{"compound": "CuLaTeS", "space_group": "R3̄m, no. 166", "method": "r2SCAN+rVV10", "me* (∥ ab) [m₀]": 0.22, "me* along c [m₀]": 2.1}
{"compound": "TmDy₂K₃O₆", "space_group": "C2/m, no. 12", "method": "r²SCAN", "electron effective mass at 11° from [101] [m₀]": 0.66, "conduction-band effective mass normal to that direction [m₀]": 0.67}
{"compound": "K₃PO₃Se", "space_group": "P2₁/m, no. 11", "method": "r²SCAN", "electron effective mass at 12° from [101̄] [m₀]": 0.35, "me* along b [m₀]": 0.46, "electron effective mass at 5° from [101] [m₀]": 0.50}
{"compound": "Na6Be8O11", "space_group": "P-1", "method": "r²SCAN", "electron effective mass at 29° from [101̄] [m₀]": 0.48, "electron effective mass at 4° from [101] [m₀]": 0.64, "effective electron mass at 16° to the b* axis [m₀]": 0.70}
{"compound": "MnBa₂F₆", "space_group": "P3̄m1, no. 164", "method": "r2SCAN+U", "me* (∥ ab) [m₀]": 0.52, "me* along c [m₀]": 0.62}
{"compound": "C₆H₅BF₂O₂", "space_group": "P2₁/c, no. 14", "method": "r2SCAN+rVV10", "me* along b [m₀]": 1.6, "electron m* at 2° relative to the a axis [m₀]": 5.4, "effective electron mass at 2° to the ab-plane normal [m₀]": 40}
{"compound": "ReY₃O₈", "space_group": "P2₁/c, no. 14", "method": "r²SCAN", "electron effective mass at 27° from [101] [m₀]": 1.4, "me* along b [m₀]": 2.5, "electron effective mass at 12° from [101̄] [m₀]": 18}
{"compound": "NaCsTeCl₆", "space_group": "P312, no. 149", "method": "r2SCAN+rVV10", "me* (∥ ab) [m₀]": 3.3, "me* along c [m₀]": 2.0}